Computed values

B3LYP-D4/C-PCM gives aqueous Al(OH)2(H2O)-AsH2 (before any attack on the bond shown by the dash) an Al–As distance to the leaving group of 2.455 Å.
optB88-vdW//rev-vdW-DF2 gives the surface reaction N2O(ads) → NO(ads) + N(ads) on Ir(111) precovered with 1.9 ethylcyclopentadienyl groups per nm² (supercell area of 1.61 nm²) (remark: the same calculation in rev-vdW-DF2 missed its lab check on clean surfaces' barriers) an energy barrier for the surface reaction from the adsorbed initial state of 0.65 eV and an ETS relative to the gas-phase reactant of -0.25 eV.